Computed values

Crystal; Space group; System; Theory; Remark; Result
Lu2Si2O7; C2/m; Cd substituting for Lu, 1 in 6; BLYP; -; "total magnetization of the cell 1 μ_B; largest on-site spin moment 0.178 μ_B"
corundum-type Ti2O3; R-3c, No. 167; In substitutional on Ti (In_Ti), 1-in-16 replacement; LDA; -; mean density of states in a window of roughly ±0.4 eV centred on EF 0.553 states/eV per atom
PtTa5; C2/m, No. 12; -; HSE06; doubtful: it includes the strain energy of another functional's geometry; ΔEf -0.34 eV per atom
Ta2O5; Cmmm, No. 65; Te substitutional on Ta (Te_Ta), x_Te = 12.5%; r2SCANh; doubtful; "total magnetization of the cell 0.000 μ_B; largest on-site spin moment 0.000 μ_B"
MnAu6Ag2; C2/m; -; MS-B86bl; -; magnetic moment per atom 0.50 μB/atom
Al3InZn2O8; R-3m, No. 166; neutral Zn-on-Al antisite defect (Zn_Al), 28-atom supercell, referenced to the pure elements; MACE-MPA-0 (machine-learned potential); -; formation enthalpy 5.40 eV
Ca2PtPd; P4/mmm; Zn substituting for Pd, 1 in 8; SevenNet-0 (machine-learned potential); -; substitutional energy 0.60 eV
Ni6SiSb; P4/mmm; Sn substituting for Si, 1 in 4; r2SCAN; -; mean density of states in a window of roughly ±0.4 eV centred on EF 0.631 states/eV per atom
Al6AuPd5; P2/m, No. 10; neutral Pd vacancy (V_Pd) (site 2 of 3), simulation box of 24 atoms; SCAN; -; mean density of states in a window of roughly ±0.4 eV centred on EF 0.271 states/eV per atom
Co5Si; P4/mmm, No. 123; (101) slab, 7.4 Å thick film; r2SCAN; -; surface energy σ 2.43 J/m2
Sn2Co4ScGe4; I-42m, No. 121; (001) slab, 12.4 Å thick film; HSE06; -; theoretical energy gap 0.00 eV
LaCsS2; R-3m, No. 166; -; HSE06; -; volume per atom 32.7 Å³ per atom
Pt2SSe3; -; two-dimensional crystal; r2SCAN+SOC; doubtful; ionization potential (IP) 6.08 eV
TlScGeBr6; P312, No. 149; -; DD-RSH-CAM; -; "theoretical maximum gap around the Fermi energy 4.705 eV; theoretical energy separation between the highest filled and lowest empty states 4.705 eV"
Al2PdPtZr2; P-6m2, No. 187; neutral Zr vacancy (V_Zr), simulation box of 36 atoms; MS1; -; mean density of states in a window of roughly ±0.4 eV centred on EF 0.605 states/eV per atom
Li3TaO4; P2/c; P substituting for O (5-fold site), 1 in 16; SevenNet-l3i5 (machine-learned potential); -; substitutional energy 6.48 eV
AuRhFe2; I4/mmm, No. 139; (100) slab, 5.7 Å thick film; AM05; -; magnetic moment per atom 1.75 μB/atom
VTa17N18; R3m, No. 160; -; SG4; -; mean density of states in a window of roughly ±0.4 eV centred on EF 0.066 states/eV per atom
ScTe; P63/mmc, No. 194; Mn substitutional on Sc (Mn_Sc), 1-in-16 replacement; AM05; -; "mean density of states in a window of roughly ±0.4 eV centred on EF 0.691 states/eV per atom; spin polarisation in the vicinity of the Fermi level -4.91 %; total magnetization of the cell 4.333 μ_B; largest on-site spin moment 3.897 μ_B"
Pb5S4Se; I4/m; -; PET-MAD-S 1.6 (machine-learned potential); without LO-TO splitting; highest-frequency Γ mode without LO–TO splitting 201 1/cm
ScZrRu2; Fm-3m; neutral Ru-on-Zr antisite, 32-atom cell, from the pure elements; LAK; doubtful: it includes the strain energy of another functional's geometry; formation enthalpy 2.12 eV
Ta2Ru3Al; P4/mmm; (110) surface, 8.8 Å film; r2SCAN; doubtful; mean density of states in a window of roughly ±0.2 eV centred on EF 0.449 states/eV per atom
perovskite KVF3; -; Rb substitutional on K, 1 in 8; HSE06; not the ground state; "theoretical maximum gap around the Fermi energy 3.129 eV; theoretical energy separation between the highest filled and lowest empty states 3.129 eV; total magnetization of the cell 24 μ_B; largest on-site spin moment 2.429 μ_B"
Ba5Ca; P-62m; (10-10) surface, 6.4 Å film; r2SCAN; doubtful: the cells may differ in a second way, such as a distortion that only some of them made, so their differences needn't come from the stated change; surface energy σ 0.34 J/m2
BaIrSO; P21/m; -; MACE-MPA-0 (machine-learned potential); doubtful: it relaxed to a cell whose proportions differ from the given one's by over 8%; volume per atom 20.8 Å³ per atom
Ba6SbAsCl2Br4; I4/mmm, No. 139; -; HSE06; -; volume per atom 42.0 Å³ per atom
Pd2Mo2VTi; Imma, No. 74; -; vdW-DF2; doubtful: it includes the strain energy of another functional's geometry; ΔEf -0.21 eV per atom
ZnCu2Au; I-4m2, No. 119; -; r2SCAN; -; "lattice parameter a 3.777 Å; c 7.585 Å; mass density 11.95 g/cm3; average distance from each atom to its closest neighbor 2.671 Å; smallest interatomic separation 2.671 Å"
CoCaO; P42/mmc, No. 131; -; optB88-vdW; -; "mean density of states in a window of roughly ±0.4 eV centred on EF 0.514 states/eV per atom; spin polarisation in the vicinity of the Fermi level -83.26 %; largest on-site spin moment 1.029 μ_B"
SnAgPd2; Fm-3m, No. 225; -; PET-MAD-S 1.6 (machine-learned potential); -; "isotropic shear modulus μ (Hill approximation) 23.13 GPa; VRH Young's modulus 65.44 GPa; c11 132.8 GPa; c12 124.6 GPa; c44 59.01 GPa; ν (Hill average) 0.414"
Sn2GeSi3N8; Cc, No. 9; -; MACE-MPA-0 (machine-learned potential); -; ΔEf -0.50 eV per atom
Sr2Au3Al4Sb; P-4m2; Zn substituting for Au (4-fold site), 1 in 12; r2SCAN; -; "lattice parameter a 4.544 Å; c 10.74 Å; average distance from the impurity site to the 4 nearest atoms 2.827 Å; atomic volume change ΔΩ/Ω0 0.166 %"